Calculated properties

the gas-phase ion-pair formation e⁻ + Si(NMe2)(OMe) → Si(OMe)⁺ + NMe2⁻ + e⁻ was studied in ωB97M-V//ωB97X-D3(BJ) (remark: not checked against measurements), where its 0 K thermochemical limit for the reaction equals 9.56 eV. e + WOS₂ → S + WOS+ + 2e (dissociative ionization, gas phase) was studied in CCSD(T)//ωB97X-D3(BJ) (remark: not checked against measurements; some of this molecule's thresholds have a large triples correction), where its 0 K thermochemical limit for the reaction equals 12.90 eV. Within B2GP-PLYP-D3(BJ)//ωB97X-D3(BJ), the gas-phase dissociative electron attachment e⁻ + GaH2Me → GaH2 + CH3⁻ (remark: not checked against measurements) is found to have a 0 K thermochemical limit for the reaction of 3.23 eV. Within PBE0-D3(BJ)//ωB97X-D3(BJ), the gas-phase dissociative electron attachment e⁻ + HNEtMe → CH2NHMe + CH3⁻ (parent molecule: ethylmethylamine) (remark: not checked against measurements) is found to have a 0 K thermochemical limit for the reaction of 3.41 eV. Within PBE0-D3(BJ)//ωB97X-D3(BJ), the gas-phase dissociative ionization e⁻ + CaI → Ca + I⁺ + 2 e⁻ (remark: not checked against measurements) is found to have a 0 K thermochemical limit for the reaction of 13.31 eV. e + LaBr₂ → Br + LaBr+ + 2e (dissociative ionization, gas phase) was studied in CCSD(T)//ωB97X-D3(BJ) (remark: not checked against measurements), where its 0 K thermochemical limit for the reaction equals 10.22 eV. Within r2SCAN-D4//ωB97X-D3(BJ), the gas-phase ion-pair formation e⁻ + WF5(NHtBu) → WF4(NHtBu)⁺ + F⁻ + e⁻ (remark: not checked against measurements) is found to have a 0 K thermochemical limit for the reaction of 8.92 eV. Within ωB97M-V//ωB97X-D3(BJ), the gas-phase ion-pair formation e⁻ + Mo(CO)4(SMe2) → Mo(CO)3(SMe2)⁻ + CO⁺ + e⁻ (remark: not checked against measurements) is found to have a 0 K thermochemical limit for the reaction of 14.90 eV. MoBr(CO)₂⁻ formation by electron attachment to gas-phase MoBr₂(CO)₂ with loss of a neutral bromine atom was studied in PBE0-D3(BJ)//ωB97X-D3(BJ) (remark: not checked against measurements), where its 0 K thermochemical limit for the reaction equals 0.98 eV. Within r2SCAN-D4//ωB97X-D3(BJ), the gas-phase dissociative ionization e⁻ + Al(iPr)Cl → AlCl + iPr⁺ + 2 e⁻ (remark: not checked against measurements) is found to have a 0 K thermochemical limit for the reaction of 8.56 eV. Within PBE0-D3(BJ)//ωB97X-D3(BJ), the gas-phase dissociative electron attachment e⁻ + ZrCl3(NMe2) → ZrCl3⁻ + NMe2 (remark: not checked against measurements; a ground state's spin is unsure) is found to have a 0 K thermochemical limit for the reaction of 2.48 eV. Within B2GP-PLYP-D3(BJ)//ωB97X-D3(BJ), electron-impact ion-pair formation from gas-phase ZrF₄(PH₃) giving ZrF₃(PH₃)⁺ and F⁻ (remark: not checked against measurements) is found to have a 0 K thermochemical limit for the reaction of 9.52 eV. Within r2SCAN-D4//ωB97X-D3(BJ), the gas-phase dissociative ionization e⁻ + ReO2Cl3 → ReO2Cl2 + Cl⁺ + 2 e⁻ (remark: not checked against measurements) is found to have a 0 K thermochemical limit for the reaction of 15.23 eV. Within CCSD(T)//ωB97X-D3(BJ), the gas-phase dissociative ionization e⁻ + GaF(OH) → Ga(OH)⁺ + F + 2 e⁻ (remark: not checked against measurements) is found to have a 0 K thermochemical limit for the reaction of 12.86 eV. Within CCSD(T)//ωB97X-D3(BJ), the gas-phase dissociative ionization e⁻ + YMe2(OH) → YMe2 + OH⁺ + 2 e⁻ (remark: not checked against measurements) is found to have a 0 K thermochemical limit for the reaction of 18.45 eV. Within PBE0-D3(BJ)//ωB97X-D3(BJ), the gas-phase dissociative ionization e⁻ + MeSO3H → CH2SO2OH⁺ (as loosely held pieces) + H + 2 e⁻ (parent molecule: methanesulfonic acid) (remark: not checked against measurements; DFT may falsely share the charge between the ion's pieces) is found to have a 0 K thermochemical limit for the reaction of 11.34 eV. the gas-phase dissociative electron attachment e⁻ + GeMeEt → GeMe + C2H5⁻ was studied in ωB97M-V//ωB97X-D3(BJ) (remark: not checked against measurements), where its 0 K thermochemical limit for the reaction equals 2.79 eV. Within r2SCAN-D4//ωB97X-D3(BJ), dissociative electron capture by gaseous SF₆ to give SF₅ + F⁻ (remark: not checked against measurements) is found to have a 0 K thermochemical limit for the reaction of 0.88 eV. Within CCSD(T)//ωB97X-D3(BJ), dissociative electron capture by gaseous TaO(OH)₂ to give Ta(OH)₂ + O⁻ (remark: not checked against measurements; a ground state's spin is unsure) is found to have a 0 K thermochemical limit for the reaction of 6.43 eV. electron-impact ion-pair formation from gas-phase Zn(CF₃) giving Zn⁺ + CF₃⁻ was studied in B2GP-PLYP-D3(BJ)//ωB97X-D3(BJ) (remark: not checked against measurements), where its 0 K thermochemical limit for the reaction equals 8.29 eV. Within r2SCAN-D4//ωB97X-D3(BJ), IrCl₂Br⁻ formation by electron attachment to gas-phase IrCl₂Br₂ with loss of a neutral bromine atom (remark: not checked against measurements; a ground state's spin is unsure) is found to have a 0 K thermochemical limit for the reaction of -1.13 eV. Within PBE0-D3(BJ)//ωB97X-D3(BJ), e + HfCl₄(NH₃) → Cl + HfCl₃(NH₃)+ + 2e (dissociative ionization, gas phase) (remark: not checked against measurements) is found to have a 0 K thermochemical limit for the reaction of 10.95 eV. Within CCSD(T)//ωB97X-D3(BJ), the gas-phase dissociative electron attachment e⁻ + NtBu → (CH3)2CN + CH3⁻ (parent molecule: tert-butylnitrene) (remark: not checked against measurements) is found to have a 0 K thermochemical limit for the reaction of 0.70 eV. Within B2GP-PLYP-D3(BJ)//ωB97X-D3(BJ), the gas-phase dissociative electron attachment e⁻ + SnMeF2 → SnMeF⁻ + F (remark: not checked against measurements) is found to have a 0 K thermochemical limit for the reaction of 2.63 eV. Within ωB97M-V//ωB97X-D3(BJ), the CFBrI + F⁺ + 2e⁻ channel in the electron ionization of gas-phase CF₂BrI is found to have a 0 K thermochemical limit for the reaction of 22.27 eV. electron-impact ion-pair formation from gas-phase SnF₃Cl giving SnF₂Cl⁺ and F⁻ was studied in ωB97M-V//ωB97X-D3(BJ) (remark: not checked against measurements), where its 0 K thermochemical limit for the reaction equals 10.75 eV. the gas-phase dissociative ionization e⁻ + RuCp(CO)2 → RuCp(CO) + CO⁺ + 2 e⁻ was studied in B2GP-PLYP-D3(BJ)//ωB97X-D3(BJ) (remark: not checked against measurements), where its 0 K thermochemical limit for the reaction equals 16.54 eV. e + CH₂FCH₂F → H + CH₂FCHF+ + 2e (dissociative ionization, gas phase) (parent molecule: 1,2-difluoroethane) was studied in PBE0-D3(BJ)//ωB97X-D3(BJ), where its 0 K thermochemical limit for the reaction equals 12.54 eV. the gas-phase dissociative electron attachment e⁻ + Ta(NtBu)Br3 → Ta(NtBu)Br2 + Br⁻ was studied in B2GP-PLYP-D3(BJ)//ωB97X-D3(BJ) (remark: not checked against measurements), where its 0 K thermochemical limit for the reaction equals 1.19 eV. Within r2SCAN-D4//ωB97X-D3(BJ), dissociative electron capture by gaseous VOCl₃ to give VCl₃ + O⁻ (remark: not checked against measurements) is found to have a 0 K thermochemical limit for the reaction of 4.64 eV. the SiFI₂ + Cl⁺ + 2e⁻ channel in the electron ionization of gas-phase SiFClI₂ was studied in r2SCAN-D4//ωB97X-D3(BJ) (remark: not checked against measurements), where its 0 K thermochemical limit for the reaction equals 17.44 eV. the gas-phase ion-pair formation e⁻ + InH3(OMe2) → InH2(OMe2)⁺ + H⁻ + e⁻ was studied in PBE0-D3(BJ)//ωB97X-D3(BJ) (remark: not checked against measurements), where its 0 K thermochemical limit for the reaction equals 8.00 eV.